Simulation summary

compound, symmetry, system, method, remark, result
"β-Si3N4(0001) with 6.0 OH and 6.0 NH per nm², carrying the product of Ru(dmbd)(CO)3 → Ru(dmbd)(CO)2* + CO", -, "H2 adsorbed, 1.50 nm² supercell", optB88-vdW//r²SCAN+rVV10, not checked against measurements; the slab has a lower form, E_ads of the molecule (negative = bound) -0.11 eV
hafnium substituted on the zirconium site at the 180° domain wall on (010) in ferroelectric Pca2_1 Hf0.5Zr0.5O2, -, "wall preserving the tetragonal pattern and polar-layer registry, alternating cation layers stacked along c, defect of charge 0 at (0.5, 0, 0.5) in the nonpolar parent cell, one per 53 Å² of wall", PBEsol on r²SCAN+rVV10 geometries, not checked against measurements, "trapping energy of the defect at the domain wall, positive if attractive 0.000 eV; magnitude of ΔE between the domains on either side of the wall 0.000 eV"
a-InGaZnO (In:Ga:Zn = 5:1:6), -, "random O atom, in the absence of defects", r²SCAN with a full core hole, such values missed their lab check; a learned potential made the glass, "photon energy at which the O K-edge cross-section first reaches 0.25 Mb, averaged over the 5 sites bonded to 1 In and 3 Zn (1 eV broadening, calibrated to the measured ZnO peak) 531.92 eV; O K-edge NEXAFS centroid position (528 to 548 eV, broadened by 1 eV, energy axis calibrated on the experimental ZnO peak, mean of 32 absorbing sites) 538.41 eV; normalized first moment of the O K-edge XAS over 528–548 eV (1 eV broadening, energy axis aligned to the experimental ZnO peak, lowest of 32 sites) 537.94 eV; spectral centre of mass of the O K-edge absorption (528 to 548 eV, 1 eV smearing, calibrated using the measured peak of ZnO, maximum among 32 sites) 538.84 eV; 1-standard-deviation spread in the center of gravity of the O K-edge absorption spectrum over 32 sites 0.24 eV; centre of gravity of the oxygen K-edge absorption spectrum in the range 528–548 eV (broadened by 1 eV, calibrated to the experimental ZnO peak), mean for the 5 sites with 2 In and 2 Zn nearest neighbours 538.37 eV"
gas-phase reaction Zr(SiMe3)(OMe)3 → Zr(OMe)3 + SiMe3, -, -, a collision-limit estimate on ωB97M-V//PBE0-D3(BJ), not checked against measurements, log₁₀ of the upper-bound high-pressure-limit rate coefficient in s⁻¹ at 200 °C -8.4; log₁₀ of the upper-bound high-pressure-limit rate coefficient in s⁻¹ at 300 °C -3.6; log₁₀ of the upper-bound high-pressure-limit rate coefficient in s⁻¹ at 400 °C -0.2
the reaction CH3N(CH2)CHCHN(CH2)CH2* → CH3N(CH)CHCHN(CH2)CH2* + H* on Ni-terminated δ-Ni2Si(100) (axes b < a < c), -, -, r²SCAN+rVV10//rev-vdW-DF2, not checked against measurements, "energy change of the surface reaction, each species adsorbed on its own 0.42 eV"
TiF2⁻ + F dissociation channel of electron attachment to an isolated TiF3 molecule, -, -, ωB97M-V//ωB97X-D3(BJ), not checked against measurements, thermodynamic threshold energy at 0 K 5.22 eV
MoO(HCl)(NH)Cl adsorbed on Mo/N-terminated β-Mo2N(001), -, -, rev-vdW-DF2, "some starts fell apart, so it may be short-lived", intra-adsorbate Mo–N bond length 1.86 angstrom; intra-adsorbate N–H bond length 1.03 angstrom; intra-adsorbate Mo–O bond length 1.84 angstrom
adsorbed PF3 on the (111) surface of platinum, -, surface cell area 1.29 nm², optB88-vdW//rev-vdW-DF2, -, "mean adsorption energy (per adsorbate, negative for favorable adsorption) at a surface density of 0.8 nm⁻² -1.71 eV; mean adsorption energy (per adsorbate, negative for favorable adsorption) at a surface density of 1.6 nm⁻² -1.72 eV; mean adsorption energy (per adsorbate, negative for favorable adsorption) at a surface density of 2.3 nm⁻² -1.72 eV; mean adsorption energy (per adsorbate, negative for favorable adsorption) at a surface density of 3.1 nm⁻² -1.71 eV; mean adsorption energy (per adsorbate, negative for favorable adsorption) at a surface density of 3.9 nm⁻² -1.70 eV; mean adsorption energy (per adsorbate, negative for favorable adsorption) at a surface density of 4.7 nm⁻² -1.65 eV"
the gas-phase dissociative electron attachment e⁻ + CoF(OH) → CoF⁻ + OH, -, -, r²SCAN-D4//ωB97X-D3(BJ), not checked against measurements, thermodynamic threshold energy at 0 K 2.78 eV
FeAl6, Cmcm, "r²SCAN geometry, b < a < c setting", HSE06 hybrid DFT, -, ballistic conductance per unit area across the (001) plane 0.379 ×10¹⁵ S/m²; ballistic conductance per unit area across the (100) plane 0.171 ×10¹⁵ S/m²; ballistic conductance per unit area across the (010) plane 0.425 ×10¹⁵ S/m²; ballistic conductance per unit area across the (110) plane 0.344 ×10¹⁵ S/m²; ballistic conductance per unit area across the (101) plane 0.292 ×10¹⁵ S/m²; ballistic conductance per unit area across the (011) plane 0.417 ×10¹⁵ S/m²
ferroelectric Pca2_1 Hf0.5Zr0.5O2(001) film sandwiched between Mo(110) electrodes under short-circuit conditions, -, "8 cation planes thick, ordered alloy, bcc Mo strained to fit the film, abrupt single-domain model, polarization counted from cubic fluorite, with 1/2 O added and 1/2 H added for each outermost cation at its top interface, polarized away from the top interface, planes counted from the interface that the polarization points away from", r²SCAN+rVV10, not checked against measurements, average Bader charge of the cations in cation plane 1 2.63 e; average Bader charge of the cations in cation plane 2 2.67 e; average Bader charge of the cations in cation plane 3 2.67 e; average Bader charge of the cations in cation plane 4 2.67 e; average Bader charge of the cations in cation plane 5 2.67 e; average Bader charge of the cations in cation plane 6 2.67 e
wurtzite-type AlN with magnesium substituted on 4.17% and titanium on 4.17% of the cation sites, -, "zero stress, one Al44Mg2Ti2N48 special quasirandom structure (SQS)", r²SCAN+rVV10, not checked against measurements, a lattice parameter 3.124 angstrom; lattice constant c 4.980 angstrom